Calculated properties

crystal & space group & system & method & remark & result \\
\hline
CuSnBi & F$\bar{4}$3m & neutral copper-site vacancy, 24-atom supercell, referenced to the pure elements & PBEsol & doubtful & defect formation enthalpy ΔH$_{f}$ -0.18 eV \\
Zr$_{2}$Pt$_{3}$Se$_{10}$ & P$\bar{3}$m1 & neutral zirconium-site vacancy, cell size N$_{atoms}$ = 45 & HSE06+D3(BJ) & - & D(E) averaged from about 0.4 eV below to about 0.4 eV above E$_{F}$ 0.233 states/eV per atom \\
NaBaNb$_{2}$O$_{6}$ & Cmmm & neutral niobium self-interstitial, cell size N$_{atoms}$ = 30 & r²SCAN & - & D(E) averaged from about 0.4 eV below to about 0.4 eV above E$_{F}$ 0.243 states/eV per atom \\
GeAs$_{2}$Te$_{4}$ & R$\bar{3}$m & isolated sheet, 1-layer & LDA & - & harmonic mean of the directional hole effective masses 0.241 m₀ \\
Fe4Pt3Ni5 & Amm2 & neutral Pt vacancy (next to 6 Fe and 6 Ni), 24-atom cell & r²SCAN+rVV10 & - & D(E) averaged from about 0.4 eV below to about 0.4 eV above E$_{F}$ 0.772 states/eV per atom; electron spin polarization in an energy window around E$_{F}$ -61.20 %; M$_{tot}$ per cell 34.83 μB; largest local spin magnetic moment μ$_{spin}$ 3.283 μB \\
zinc-blende GaP & - & palladium on the gallium site, substitution level 1/27 & PBEsol+DMFT & - & largest paramagnetic-state d-shell local moment at long times 0.066 μB; maximum instantaneous local moment of a d shell 0.733 μB \\
MgCdZn$_{2}$Te$_{4}$ & Amm2 & indium on the zinc site, substitution level 1/8 & HSE06 & doubtful: it includes the strain energy of another functional's geometry & energy of substitution 1.31 eV \\
CdZn3S3Te & Cm & (010) surface, 9.9 Å film & PBEsol & - & VBM depth below vacuum 5.48 eV \\
Sc$_{3}$Zr$_{3}$MnAs$_{2}$ & P31m & tantalum on the zirconium site, substitution level 1/9 & AM05 & - & D(E) averaged from about 0.4 eV below to about 0.4 eV above E$_{F}$ 1.072 states/eV per atom \\
In$_{3}$Al$_{3}$As$_{4}$Sb$_{2}$ & Cm & neutral arsenic-site vacancy (site 4 of 4), 36-atom supercell, referenced to the pure elements & AM05 & doubtful: it includes the strain energy of another functional's geometry & defect formation enthalpy ΔH$_{f}$ 2.46 eV \\
Hf$_{2}$VN$_{2}$ & C2/m & - & PBEsol & - & polycrystalline shear wave velocity 3.494 km s⁻¹; Debye temperature from elastic constants 500.2 K \\
CoC$_{4}$N$_{2}$H$_{4}$Cl$_{2}$ & - & neutral carbon-on-chlorine antisite defect in a sheet, cell size N$_{atoms}$ = 26 & PBEsol & - & M$_{tot}$ per cell 3 μB; largest local spin magnetic moment μ$_{spin}$ 1.164 μB \\
Co$_{3}$AgCu$_{2}$ & Pm & - & PBEsol+DMFT & - & calculated band gap E$_{g}$ 0.00 eV \\
bcc Nb & - & substitutional iron, substitution level 1/32 & WC & doubtful: it includes the strain energy of another functional's geometry & energy of substitution 0.16 eV \\
Sn$_{5}$Ge$_{8}$Si & Cm & bismuth on the tin site (site 2 of 5), substitution level 1/15 & r²SCAN+SOC & doubtful: it includes the strain energy of another functional's geometry & energy of substitution 1.12 eV \\
LiSn3BiTe5 & - & (11-20) film, about 9 Å thick (on the ordered crystal's own axes), with Pb for the outermost Sn & PBEsol & - & average nearest-neighbor distance ⟨d$_{NN}$⟩ 2.906 Å; vertical distance between the top and bottom atoms 7.032 Å; nearest-neighbor distance between a substituted site and the rest of the film 2.997 Å \\